First-principles data

gallium arsenide GaAs [P3m1], Fe$_{\mathrm{Ga}}$ center, sublattice concentration 1/18 | PBE (remark: doubtful) | substitutional energy: 1.7 eV
InAl3O6 [R3], Ge substituting for Al (site 1 of 3), 1 in 12 | MACE-MPA-0+D3(BJ) (machine-learned potential) | substitutional energy: 4.5 eV
ruthenium oxide RuO$_{2}$ [P4$_{2}$/mnm], N$_{\mathrm{O}}$ center, sublattice concentration 1/16 | SevenNet-0 (machine-learned potential) | substitutional energy: 2.9 eV
rutile SnO$_{2}$ [P4$_{2}$/mnm], In$_{\mathrm{Sn}}$ center, (001)-oriented, in-plane biaxial strain of +3%, 1 of 8 sites doped | MACE-MPA-0 (machine-learned potential) | substitutional energy: 1.4 eV